formula	symmetry	system	experiment	method	remark	electron affinity [eV]
Pb4Cd2Se5Te	P-3m1	(10-10) surface, 3.7 Å film	-	optB88-vdW	-	4.17
orthorhombic ScGa2N3	#36	(110) surface plane, d_slab = 9.7 Å	-	r2SCAN	-	2.38
monoclinic InTeS	#14	(010) surface plane, d_slab = 10.4 Å	-	HSE12	-	4.34
orthorhombic InAlS3	#36	2D form, 2L	-	r2SCAN+D3(BJ)	-	4.49
Mg2SeTe	R-3m	(10-10) surface, 10.4 Å film	-	MS2	-	3.75
beta-LiAlH4	-	(001) surface plane, d_slab = 10.4 Å	-	r2SCAN	-	2.02
triclinic InSb2Se	#2	(010) surface plane, d_slab = 14.0 Å	-	PBEsol	-	4.06
monoclinic W2MoS4Te2	#8	2D form, 2L	-	r2SCAN+rVV10	doubtful	3.29
tetragonal CuIn2AsTe2	#119	(100) surface plane, d_slab = 8.7 Å	-	HSE12	-	3.87
trigonal Ca3N2	#164	(10-11) surface plane, d_slab = 14.8 Å	-	r2SCAN+D3(BJ)	-	1.34
monoclinic Y2CrMnO6	#14	(010) surface plane, d_slab = 11.3 Å	-	HSEsol	not the ground state	3.46
tetragonal Ag3AsS4	#121	(100) surface plane, d_slab = 11.3 Å	-	r2SCAN	-	4.94
hexagonal Ba3CrN3	#176	(0001) surface plane, d_slab = 10.8 Å	-	WC	-	0.84
rhombohedral Hg2Zn3Se4Te	#160	(010) surface plane, d_slab = 4.2 Å	-	r2SCAN+D4	-	3.79
tetragonal Li4UO5	#87	(110) surface plane, d_slab = 18.9 Å	-	sX-LDA	-	3.06
RbScS2	-	(11-20) film, about 10 Å thick	-	HSE06	-	2.05
orthorhombic YbBr2	#61	(010) surface plane, d_slab = 13.5 Å	-	HISS	-	3.12
hexagonal Ba2TlPCl2	#187	(11-20) surface plane, d_slab = 8.9 Å	-	PBEsol	-	2.39
2H-YCuO2	#194	(11-20) surface plane, d_slab = 8.8 Å	-	r2SCAN+D3(BJ)	-	1.58
alpha-Rb2Te	-	(010) surface plane, d_slab = 11.0 Å	Rb2Te (phase not stated): electron affinity = 0.5 eV	HSE12s+SOC	-	1.46
monoclinic BaAgSbSe3	#11	(010) surface plane, d_slab = 12.7 Å	-	r2SCAN	-	3.33
Ba2PN3	Cmcm	(110) surface, 5.5 Å film	-	r2SCAN	-	1.61
tetragonal HgSb2	#141	(110) surface plane, d_slab = 4.1 Å	-	PBEsol	-	3.70
tetragonal Cs2TeCl4Br2	#139	(100) surface plane, d_slab = 7.5 Å	-	PBEsol	-	3.83